Computed values

We ran LDA on Sc,Cl-codoped t-Hf0.5Zr0.5O2 (P42/nmc) with 6.25% Sc on the cation sublattice and 3.12% Cl on the anion sublattice (fully relaxed, single Hf15Zr15Sc2O62Cl2 SQS) (remark: not checked against measurements; the tetragonal cell is distorted, and is tetragonal only on average) and found that its minimum pseudocubic lattice parameter is 5.063 Å, its intermediate-length cell edge in the pseudocubic setting is 5.081 Å and its length of the longest pseudocubic cell edge is 5.155 Å. When La-doped antipolar orthorhombic Pbca Hf0.75Zr0.25O2 with 12.5% La on the cation sites and 3.12% charge-compensating O vacancies on the O sites (fully relaxed, single Hf21Zr7La4O62 SQS) is calculated with r2SCAN (remark: not checked against measurements), the minimum pseudocubic lattice parameter is 5.082 Å, the intermediate-length cell edge in the pseudocubic setting is 5.165 Å and the length of the longest pseudocubic cell edge is 5.299 Å. We ran r2SCAN on polar Pca2₁ ZrO2 containing Ga on 6.25% of cation sites together with compensating O-site vacancies on 1.56% of O sites (epitaxially strained to the (111) plane of the polar phase at -1% biaxial strain, in its own lowest-energy orientation, single Zr30Ga2O63 SQS) (remark: not checked against measurements; the best-oriented polar phase is strongly distorted) and found that its minimum pseudocubic lattice parameter is 5.057 Å, its intermediate-length cell edge in the pseudocubic setting is 5.084 Å and its length of the longest pseudocubic cell edge is 5.273 Å. We ran r2SCAN on P42/nmc-phase ZrO2 whose cation sites are 12.5% Pr and whose O sites are 3.12% vacant, the vacancies compensating the dopant (fully relaxed, single Zr28Pr4O62 SQS) (remark: not checked against measurements) and found that its minimum pseudocubic lattice parameter is 5.162 Å, its intermediate-length cell edge in the pseudocubic setting is 5.165 Å and its length of the longest pseudocubic cell edge is 5.217 Å. When Tm-doped antipolar orthorhombic Pbca Hf0.5Zr0.5O2 with 6.25% Tm on the cation sites and 1.56% charge-compensating O vacancies on the O sites (fully relaxed, single Hf15Zr15Tm2O63 SQS) is calculated with r2SCAN (remark: not checked against measurements), the minimum pseudocubic lattice parameter is 5.040 Å, the intermediate-length cell edge in the pseudocubic setting is 5.106 Å and the length of the longest pseudocubic cell edge is 5.259 Å. We ran r2SCAN+rVV10 on monoclinic (P21/c) Hf0.5Zr0.5O2 with Tb on 6.25% of the cation sites and compensating vacancies on 1.56% of the O sites (stress-free, one quasi-random Hf15Zr15Tb2O63 cell) (remark: not checked against measurements) and found that its minimum pseudocubic lattice parameter is 5.151 Å, its intermediate-length cell edge in the pseudocubic setting is 5.211 Å and its length of the longest pseudocubic cell edge is 5.313 Å. We ran LDA on Zn-doped antipolar orthorhombic Pbca Hf0.5Zr0.5O2 with 3.12% Zn on the cation sites and 1.56% charge-compensating O vacancies on the O sites (epitaxially strained to the (111) plane of the polar phase at -2% biaxial strain, in its own lowest-energy orientation, single Zr16Hf15ZnO63 SQS) (remark: not checked against measurements) and found that its minimum pseudocubic lattice parameter is 4.941 Å, its intermediate-length cell edge in the pseudocubic setting is 4.996 Å and its length of the longest pseudocubic cell edge is 5.153 Å. We ran LDA on P42/nmc-phase HfO2 whose cation sites are 6.25% Mg and whose O sites are 3.12% vacant, the vacancies compensating the dopant (epitaxially strained to the (111) plane of the polar phase at -2% biaxial strain, in its own lowest-energy orientation, single Hf30Mg2O62 SQS) (remark: not checked against measurements; the tetragonal cell is distorted, and is tetragonal only on average) and found that its minimum pseudocubic lattice parameter is 5.015 Å, its intermediate-length cell edge in the pseudocubic setting is 5.028 Å and its length of the longest pseudocubic cell edge is 5.142 Å. When antipolar orthorhombic (Pbca) HfO2 with Sc on 3.12% of the cation sites and H on 1.56% of the anion sites (stress-free, one quasi-random Hf31ScO63H cell) is calculated with r2SCAN+rVV10 (remark: not checked against measurements), the minimum pseudocubic lattice parameter is 4.990 Å, the intermediate-length cell edge in the pseudocubic setting is 5.050 Å and the length of the longest pseudocubic cell edge is 5.215 Å. We ran r2SCAN+rVV10 on N-doped antipolar Pbca HfO2 (3.12% of anion sites) with charge-compensating vacancies on 1.56% of the O sites (sharing the in-plane lattice of the polar phase's (111) film at -2% biaxial strain, in the orientation where its own energy is lowest, Hf32O61N2 computational cell) (remark: not checked against measurements) and found that its minimum pseudocubic lattice parameter is 4.959 Å, its intermediate-length cell edge in the pseudocubic setting is 5.038 Å and its length of the longest pseudocubic cell edge is 5.180 Å. We ran PBEsol on P42/nmc-phase HfO2 whose cation sites are 6.25% Ba and whose O sites are 3.12% vacant, the vacancies compensating the dopant (epitaxially strained to the (111) plane of the polar phase at 0% biaxial strain, in its own lowest-energy orientation, single Hf30Ba2O62 SQS) (remark: not checked against measurements; the tetragonal cell is distorted, and is tetragonal only on average) and found that its minimum pseudocubic lattice parameter is 5.084 Å, its intermediate-length cell edge in the pseudocubic setting is 5.150 Å and its length of the longest pseudocubic cell edge is 5.177 Å. When P21/c Hf0.75Zr0.25O2 with 6.25% of the cations replaced by Ba, charge-balanced by O vacancies at 3.12% site concentration (fully relaxed, single Hf23Zr7Ba2O62 SQS) is calculated with r2SCAN (remark: not checked against measurements), the minimum pseudocubic lattice parameter is 5.111 Å, the intermediate-length cell edge in the pseudocubic setting is 5.259 Å and the length of the longest pseudocubic cell edge is 5.311 Å. When La-doped antipolar orthorhombic Pbca Hf0.25Zr0.75O2 with 12.5% La on the cation sites and 3.12% charge-compensating O vacancies on the O sites (fully relaxed, single Zr21Hf7La4O62 SQS) is calculated with r2SCAN (remark: not checked against measurements), the minimum pseudocubic lattice parameter is 5.103 Å, the intermediate-length cell edge in the pseudocubic setting is 5.184 Å and the length of the longest pseudocubic cell edge is 5.312 Å. When Ca-doped antipolar orthorhombic Pbca Hf0.5Zr0.5O2 with 6.25% Ca on the cation sites and 3.12% charge-compensating O vacancies on the O sites (epitaxially strained to the (111) plane of the polar phase at -2% biaxial strain, in its own lowest-energy orientation, single Hf15Zr15Ca2O62 SQS) is calculated with LDA (remark: not checked against measurements), the minimum pseudocubic lattice parameter is 4.954 Å, the intermediate-length cell edge in the pseudocubic setting is 5.034 Å and the length of the longest pseudocubic cell edge is 5.171 Å. We ran PBEsol on polar Pca2₁ Hf0.5Zr0.5O2 containing Sr on 3.12% of cation sites together with compensating O-site vacancies on 1.56% of O sites (epitaxially strained to the (001) plane of the polar phase at +1% biaxial strain, in its own lowest-energy orientation, single Zr16Hf15SrO63 SQS) (remark: not checked against measurements) and found that its minimum pseudocubic lattice parameter is 5.018 Å, its intermediate-length cell edge in the pseudocubic setting is 5.090 Å and its length of the longest pseudocubic cell edge is 5.305 Å. When Er-doped antipolar orthorhombic Pbca ZrO2 with 6.25% Er on the cation sites and 1.56% charge-compensating O vacancies on the O sites (epitaxially strained to the (001) plane of the polar phase at 0% biaxial strain, in its own lowest-energy orientation, single Zr30Er2O63 SQS) is calculated with LDA (remark: not checked against measurements), the minimum pseudocubic lattice parameter is 5.011 Å, the intermediate-length cell edge in the pseudocubic setting is 5.030 Å and the length of the longest pseudocubic cell edge is 5.219 Å. When P21/c Hf0.5Zr0.5O2 co-doped with 6.25% Al on the cation sublattice and 3.12% Cl on the anion sublattice (fully relaxed, single Hf15Zr15Al2O62Cl2 SQS) is calculated with r2SCAN (remark: not checked against measurements), the minimum pseudocubic lattice parameter is 5.149 Å, the intermediate-length cell edge in the pseudocubic setting is 5.163 Å and the length of the longest pseudocubic cell edge is 5.380 Å. We ran LDA on HfO2 in the antipolar Pbca structure, dual-substituted on the cation sublattice with 3.12% Sr and 3.12% W (fully relaxed, single Hf30SrWO64 SQS) (remark: not checked against measurements) and found that its minimum pseudocubic lattice parameter is 4.962 Å, its intermediate-length cell edge in the pseudocubic setting is 5.014 Å and its length of the longest pseudocubic cell edge is 5.184 Å. We ran LDA on Sr-doped antipolar orthorhombic Pbca Hf0.5Zr0.5O2 with 6.25% Sr on the cation sites and 3.12% charge-compensating O vacancies on the O sites (epitaxially strained to the (111) plane of the polar phase at 0% biaxial strain, in its own lowest-energy orientation, single Hf15Zr15Sr2O62 SQS) (remark: not checked against measurements) and found that its minimum pseudocubic lattice parameter is 4.979 Å, its intermediate-length cell edge in the pseudocubic setting is 5.066 Å and its length of the longest pseudocubic cell edge is 5.222 Å. We ran PBEsol on P21/c Hf0.5Zr0.5O2 co-doped with 6.25% Y on the cation sublattice and 3.12% H on the anion sublattice (fully relaxed, single Hf15Zr15Y2O62H2 SQS) (remark: not checked against measurements) and found that its minimum pseudocubic lattice parameter is 5.134 Å, its intermediate-length cell edge in the pseudocubic setting is 5.193 Å and its length of the longest pseudocubic cell edge is 5.304 Å. We ran LDA on polar orthorhombic (Pca21) HfO2 with Er on 6.25% of the cation sites and compensating vacancies on 1.56% of the O sites (clamped to the polar phase's (001) plane at +2% biaxial strain, in its own lowest orientation, one quasi-random Hf30Er2O63 cell) (remark: not checked against measurements) and found that its minimum pseudocubic lattice parameter is 4.928 Å, its intermediate-length cell edge in the pseudocubic setting is 5.091 Å and its length of the longest pseudocubic cell edge is 5.297 Å.